Compound	System	Theory	Remark	Result
pseudomorphic Os on W(110)	-	r2SCAN+rVV10	-	lower principal misfit strain (positive if stretched) (against its own hcp (0001)) -5.5 %; higher principal misfit strain (positive if stretched) (against its own hcp (0001)) 15.8 %; biaxial misfit strain (positive if stretched) (against bcc (110) at the same volume per atom) 4.3 %
a parallel bilayer of ZrS2 on H-MoTe2 in AbA AbC stacking	sites lettered from the bottom, anions in capitals, strained to a common lattice	HSE06-D3(BJ) on r2SCAN+rVV10 geometries	not checked against measurements; sensitive to the layer spacing, which this method didn't relax	energy relative to AbA BcA stacking 138.94 meV per unit cell
an O vacancy near the interface of amorphous HfO2 on amorphous InGaZnO4	0.8 Å into the amorphous InGaZnO4 from interface 1, total charge +1, reaction: H in the O vacancy → the vacancy + H on a nearby anion	r2SCAN + harmonic transition-state theory	one path at one site in one model; may include a change elsewhere in the stack; only H's modes are counted; no tunnelling; not checked against measurements	kinetic isotope effect on the forward rate, hydrogen over deuterium (at 125 °C) 1.9; kinetic isotope effect on the forward rate, hydrogen over deuterium (at 400 °C) 1.6; kinetic isotope effect on the reverse rate, hydrogen over deuterium (at 125 °C) 4.8; kinetic isotope effect on the reverse rate, hydrogen over deuterium (at 400 °C) 2.5
β-silicon nitride	Er dopant on a Si site, charge -1	r2SCAN + T-matrix	not checked against measurements; the defect's scattering is probably a little low; a weak resonance can come from the cell's size; this method makes the pure crystal's conductivity far too high	resonant phonon-scattering frequency 2.3 THz
gas-phase dissociative electron attachment e⁻ + TiCpF3 → TiF3⁻ + Cp	-	B2GP-PLYP-D3(BJ)//ωB97X-D3(BJ)	not checked against measurements	thermochemical threshold energy at 0 K 2.36 eV
gas-phase dissociative ionization e⁻ + GeMe3(SMe) → GeMe2(SMe)⁺ + CH3 + 2 e⁻	-	r2SCAN-D4//ωB97X-D3(BJ)	not checked against measurements	thermochemical threshold energy at 0 K 9.25 eV
zinc-blende indium phosphide	P antisite on the In site next to a Si dopant on an In site, charge +1, Cs symmetry, local vibrational mode: the 7th highest of 10 found about its light atoms, in a phonon gap	r2SCAN	its lab check passed, but had no case like this; the defect has a further local mode, which wasn't calculated; further local modes may be missing	isotope shift of the harmonic wavenumber (³⁰Si in place of ²⁸Si at the defect's Si) -0.5 cm-1
the gas-phase dissociation Ir(CO)(NH3) → Ir(NH3) + CO	-	CCSD(T)//ωB97X-D3(BJ)	not checked against measurements	bond dissociation energy at 0 K 3.43 eV
amorphous oxide with a metal composition of In:Ga:Zn = 2:1:1	In atom (bonded to 5 O; to 6 O without the defect; 2.43 Å from the defect) at an O vacancy holding two H (charge +2; as one H on metal and a hydroxyl; the missing O was bonded to 4 In; nearest metals In at 2.0 Å, In at 2.3 Å, In at 2.4 Å, In at 2.7 Å and In at 3.6 Å)	r2SCAN	not checked against measurements; a learned potential made the glass; without the cell's charged background, about 0.2 eV higher per unit of positive charge; with the core hole its sign may differ	initial-state In 1s binding-energy shift (relative to its element's mean in the defect-free film) 0.79 eV; initial-state In 1s binding-energy shift (relative to the same atom without the defect) 0.52 eV
aqueous conversion of [Hf(C3H6NO2)(OH)3(H2O)] (distorted octahedral, singlet, ligand bound by 1 amine N and 1 carboxyl O) to [Hf(C3H6NO2)(OH)3(H2O)2] (capped trigonal prismatic, singlet, ligand bound by 1 amine N and 1 carboxyl O)	balanced by liquid water; ligand, in any protonation state: L-alaninate	r2SCAN-D4/SMD//B3LYP-D4 with no outer waters	not checked against measurements	standard Gibbs energy change at 25 °C 26.1 kJ/mol
the gas-phase dissociative ionization e⁻ + SnH2Me2 → SnH2Me⁺ + CH3 + 2 e⁻	-	B2GP-PLYP-D3(BJ)//ωB97X-D3(BJ)	not checked against measurements	thermochemical threshold energy at 0 K 9.97 eV
interstitial H in amorphous Ga-Zn-O with an Ga/Zn atomic ratio of 1/5	charge -1, as a hydroxyl whose O is bonded to Zn at 2.01 Å, Zn at 2.03 Å, Zn at 2.06 Å, with the next O 1.84 Å from H	r2SCAN	a learned potential made the glass; this method's wavenumbers just missed their lab check	harmonic O-H stretch wavenumber 3424 cm-1; O-H bond length 0.980 Å; Bader charge of H 0.60 e